Computed values

Task: estimate the r2SCAN+rVV10 result for Pnma LaYO3(100) on Fm-3m Ag(110) (remark: an idealized interface; this method failed its lab check).
Answer: inverse interfacial capacitance density including ionic relaxation 1.3 m²/F and ΔEOT (relaxed ions) 0.4 Å